DFT results

monoclinic HfSi4C5 in Cm, no. 8
functional: PET-MAD-S 1.6 (machine-learned potential)
lowest optical phonon at the zone centre (negative if imaginary): 121.7 cm⁻¹

trigonal SnGe2SiO8 in P3, no. 143
functional: MACE-MPA-0 (machine-learned potential)
lowest optical phonon at the zone centre (negative if imaginary): -77.52 cm⁻¹

IrNiSi in P63/mmc
functional: revPBE
lowest optical phonon at the zone centre (negative if imaginary): -112.9 cm⁻¹

GaSb, ultrathin sheet
functional: PBE+D3(BJ)
lowest optical phonon at the zone centre (negative if imaginary): -99.36 cm⁻¹

orthorhombic In3P2As in Imm2, no. 44
functional: MACE-MPA-0 (machine-learned potential)
lowest optical phonon at the zone centre (negative if imaginary): 64.21 cm⁻¹

CaF2-type NiSi2, -4.5% uniaxial strain parallel to [001]
functional: DFT-PBE
lowest optical phonon at the zone centre (negative if imaginary): 296.3 cm⁻¹

tetragonal SnSi3 in P-4m2, no. 115, biaxial ε_∥ = +1%, (110) plane
functional: GFN1-xTB (tight binding)
lowest optical phonon at the zone centre (negative if imaginary): 77.05 cm⁻¹

SnO2 in P42/nmc
functional: PBE+U
lowest optical phonon at the zone centre (negative if imaginary): 91.27 cm⁻¹